Simulation summary

SnC3 [P-4m2], -0.8% uniaxial strain along [001] by PBE0@PBE -> computed energy gap 1.85 eV
ordered CdSe0.25Te0.75 [P3m1], +1% biaxial strain in the (0001) plane by r²SCAN -> computed energy gap 0.84 eV
Na2KCrF6 [Fm-3m] by GGA-PBEsol -> computed energy gap 1.87 eV
GeSi2C3 [P63mc] by GGA-PBEsol -> computed energy gap 1.82 eV